## Fe2B (diiron boride) (I4/mcm), (101) slab, 8.0 Å thick
DFT (PBEsol) results
⟨d_NN⟩: 2.063 angstrom
z_max − z_min of the slab's atomic positions: 6.788 angstrom
shortest interatomic distance d_min: 1.985 angstrom